According to GGA-PBEsol, MoPt₂Ni (P4/mmm) has an elastic tensor component C12 of 234.7 GPa, an elastic tensor component C13 of 204.8 GPa, an elastic tensor component C33 of 388.1 GPa, an elastic tensor component C44 of 104.3 GPa, a highest spin magnetic moment among all atomic sites of 0.812 Bohr magnetons and a Poisson's ratio ν_H in the Hill approximation of 0.330. According to HSE12s, CoRuAu₂ (I-4m2) (lattice parameters set to RuRhAu₂ values) has a computed band-gap energy of 0.00 eV.